Simulation summary

When ordered VSe₁.₇₅S₀.₂₅ [P3m1] is calculated with MACE-MPA-0 (machine-learned potential) (remark: doubtful: it includes the strain energy of another functional's geometry), the ΔH_mix relative to VSe₂ (P-3m1) and VS₂ (P-3m1) is 2.202 meV atom⁻¹.